Computed values

Crystal; Case; Theory; Remark; Result
isolated neutral N–Tl diatomic system; lowest electronic state identified; scalar-relativistic r2SCAN; -; "E(HOMO) at a distance of 0.5 Å -6.83 eV; E(HOMO) at a distance of 0.6 Å -6.36 eV; E(HOMO) at a distance of 0.7 Å -6.21 eV; E(HOMO) at a distance of 0.8 Å -6.12 eV; E(HOMO) at a distance of 0.9 Å -6.11 eV; E(HOMO) at a distance of 1 Å -6.18 eV"
regular Si–O bond near the interface between amorphous SiO₂ and amorphous ZrO₂ on top of it; 1.4 Å into the amorphous SiO2 from interface 1, total charge 0, reaction: Si-O + H2 → Si-H + H-O; r2SCAN+rVV10; "one path at one site in one model; the products have a lower arrangement; not checked against measurements"; "Ea,rev 0.99 eV; energy of reaction (final minus initial state) 2.96 eV"
reaction of SiH₃F with H₂O₂ in water to give H₂O and SiH₂F(OH); 1 M undissociated species in pure water, implicit solvent only; ωB97M-V/C-PCM//B3LYP-D4; checked against only a few measurements; Gibbs free energy change for the reaction at 25 °C -440.9 kJ/mol
bare Pnma-NiSi(010) (b < a, c); "MoCl5 adsorbed on a full inhibitor layer of aniline (bound by aniline → C6H6N* + H*; 2.7 per nm²), simulation cell cross-section 1.13 nm²"; transition-state theory on rev-vdW-DF2//r2SCAN+rVV10; "not checked against measurements; the slab has a lower form; with estimated vibrations"; "Arrhenius activation energy for molecular desorption (400 °C) 1.90 eV; log10 of the first-order rate constant for molecular desorption in s⁻¹ at 250 °C -0.8; log10 of the first-order rate constant for molecular desorption in s⁻¹ at 400 °C 3.3; log10 of the first-order rate constant for molecular desorption in s⁻¹ at 550 °C 5.9"